Calculated properties

NaAg2AlF6 (R-3) / DFT (r2SCAN) / electron density-of-states effective mass: 0.52 m_0 / N_C (300 K): 9.5e+18 cm⁻³ / CB1–CB2 separation: 3.38 eV / hole effective mass m_h*: 9.5 m_0 / effective hole mass for density of states calculations: 26 m_0 / effective valence band density of states (300 K): 3.4e+21 cm⁻³
SrAu₆Zn₃ intermetallic (P2₁/c) / DFT (r2SCAN) / calculated VBM–CBM gap: 0.00 eV